[LAK on r2SCAN geometries] amorphous oxide of Ga and Zn in the atomic ratio 2:1, Ga atom (bonded to 6 O; 3.88 Å from the defect) at interstitial H (charge -1; as H on metal; nearest metals Zn at 1.7 Å, Zn at 1.8 Å, Zn at 1.9 Å, Ga at 3.1 Å and Ga at 3.5 Å) (remark: such values missed their lab check; a learned potential made the glass; usually not the lowest form at this charge; includes a lasting rearrangement of the glass): C_Q (e²qQ/h) of ⁷¹Ga = -22.9 MHz
[ωB97M-V//r2SCAN+rVV10] CF/fluorinated m-HfO2(-111) (18.3 F nm⁻²), molecular adsorption, coverage 0.76 nm⁻² (remark: not checked against measurements; the surface is metastable, as it has a lower form; at best metastable, as a reacted form is lower in r2SCAN+rVV10; a bond of the surface opens): adsorption energy, negative when adsorption is favourable = -0.94 eV
[r2SCAN+rVV10] Sn on free-standing graphene with an N_4 divacancy (N substituting rim carbons) (remark: not checked against measurements; leaving the opening costs more): penetration barrier through the sheet from the landing site = 3.31 eV
[ωB97M-V//ωB97X-D3(BJ)] gaseous Ru(CO)3(PF3), name: tricarbonyl(trifluorophosphine)ruthenium: weight of C-centered 2p orbitals in the relaxed anion's excess-electron orbital = 34 %, weight of Ru-centered 4d orbitals in the relaxed anion's excess-electron orbital = 21 %, weight of O-centered 2p orbitals in the relaxed anion's excess-electron orbital = 16 %, weight of C-centered 2s orbitals in the relaxed anion's excess-electron orbital = 7 %, weight of P-centered 3p orbitals in the relaxed anion's excess-electron orbital = 6 %, weight of Ru-centered 5s orbitals in the relaxed anion's excess-electron orbital = 4 %
[transition-state theory on r2SCAN+rVV10] methylated amorphous SiO2 (a model of SiOCH), with 2.8 Si-CH3 and 1.4 OH per nm², reaction O-H* + MoO2Cl2 → O-MoO2Cl* + HCl at a full inhibitor layer of (dimethylamino)trimethylsilane (bound by SiMe3(NMe2) + H* → SiC3H9* + C2H7N; 0.7 per nm²), 1.45 nm² cell, gas at 10 Pa (remark: not checked against measurements; one patch of a glass that a learned potential made; the slab may have a lower form; with estimated vibrations): log10 of the desorption rate constant of the gaseous product in s⁻¹ at 400 °C = 13.0, lg of the reactive collision probability at the surface at 400 °C = -8.8
[r2SCAN on r2SCAN+rVV10 geometries] bare a-InGaZnO4 surface, surface Zn atom (bonded to 3 O, and to N of the adsorbate; 1.5 Å below the adsorbate-free surface's top heavy atom) beside intact adsorbed Ti(NMe2)4, coverage = 0.86/nm2 (remark: one small patch, and a learned potential made the glass; at best metastable, as a reacted form is lower): Zn Bader charge (ground state) = 1.26 e, Bader charge of Zn with the core hole (hole charge included) = 1.83 e
[CCSD(T)//ωB97X-D3(BJ)] reaction WCl(NH2)(g) + e⁻ → W(NH2)⁺(g) + Cl(g) + 2e⁻ (remark: not checked against measurements; a ground state's spin is unsure): thermochemical threshold at 0 K = 11.41 eV
[PBE0-D3(BJ)//ωB97X-D3(BJ)] the gas-phase dissociative electron attachment e⁻ + GeCl2 → GeCl⁻ + Cl (remark: not checked against measurements): thermochemical threshold at 0 K = 2.74 eV
[r2SCAN+rVV10] Si(100)-(2×1) slab fully F-capped at the dimers, one F per dimer atom, etch step (*Si)2(*SiF)SiF → the surface without it + SiF2(g) (SiF2 leaving, with its neighbour's F), 1.18 nm² surface cell (remark: this method missed its lab check on barriers; for the first to leave a perfect terrace; the products lie above the transition state; the saddle covers only part of the step): activation energy Ea = 1.99 eV
[ωB97M-V//ωB97X-D3(BJ)] gas-phase dissociation InCl2(SMe)⁺ → InCl(SMe)⁺ + Cl (remark: not checked against measurements): dissociation energy D_0 = 1.98 eV
[rev-vdW-DF2] Cu(CF3C(O)CC(CF3)O)(vtms) adsorbed on Al-terminated θ-CuAl2(001), vtms: vinyltrimethylsilane, SiC5H12 (remark: this method missed its lab check): formation energy (against Cu(s), CH4(g), SiH4(g), H2O(g), HF(g) and H2(g)) = 9.99 eV
[transition-state theory on r2SCAN+rVV10] bare Ru(0001), reaction [C6H13S]* + HfCp(NMe2)3 → NMe2* + [C6H13S]Hf(C5H5)(NMe2)2 (HfCp(NMe2)3 = (cyclopentadienyl)tris(dimethylamido)hafnium) at a full inhibitor layer of hexanethiol (bound by HexSH → C6H13S* + ½ H2; 5.7 per nm²), 1.57 nm² cell, gas at 10 Pa (remark: not checked against measurements; from a constrained structure, not a true saddle; with estimated vibrations): log10 of the prefactor of the reaction from the adsorbed state in s⁻¹ at 250 °C = 8.4, base-10 logarithm of the unimolecular rate constant from the adsorbed state in s⁻¹ at 250 °C = -78.4
[HSE06 on r2SCAN+rVV10 geometries] Hf0.5Zr0.5O2:Ti (6.25 cat%) in the monoclinic P21/c phase, film constrained in plane to the (001) net of the polar phase, biaxially strained by 0%, own lowest-energy orientation, alloy modeled by one Hf15Zr15Ti2O64 SQS (remark: not checked against measurements): calculated energy gap (counting any defect levels) = 4.73 eV
[ωB97M-V/SMD//B3LYP-D4] first transition state (TS1) for aqueous Si-O scission in the SiO2 model cluster Si(OH)3-OSiF3 by HF in the presence of H3O⁺, 3 further explicit waters, etchant at 1 mol/L, its parts already together, associative path; at this point: Si-F forms and H transfer: Si–O(leaving group) Wiberg bond index = 0.60, central Si atomic charge (IAO) = 1.94 e, intrinsic atomic orbital (IAO) charge of the departing oxygen = -1.02 e, forming-bond Si–F Wiberg index = 0.19
[rev-vdW-DF2] conversion of Ni(CH3C(O)CHC(CH2)O)(acac)* to Ni(acac)* plus CH3C(O)CHC(CH2)O* on a NiSi(111) slab with a mixed Ni/Si top layer, acac: acetylacetonate (remark: this method missed its lab check; close to its periodic image, so may depend on the cell's size; the surface itself rearranges; the barrier may be too low, as DFT didn't follow the whole path): ETS − EIS, with the adsorbed reactant as initial state = 0.63 eV
[r2SCAN+rVV10] one HF molecule on free-standing graphene with a six-atom hole (one ring) whose 6 rim atoms each carry one H (remark: r2SCAN+rVV10 missed its lab check on the few such cases measured): relative energy of the membrane-crossing TS (free gas + sheet = 0) = 0.65 eV, adsorption energy at the physisorption minimum (negative for binding) = -0.261 eV, penetration barrier relative to the physisorption minimum = 0.91 eV